Simulation summary

formula; functional; minimum atom–atom distance between film and substrate [Å]; interfacial dipole [eV]
hexagonal PtSn(10-10) grown on cubic Rb2Se(110); r2SCAN+rVV10; 2.60; 1.98
hcp Tl(0001) grown on α-B6O(0001); r2SCAN+rVV10; 2.38; -1.56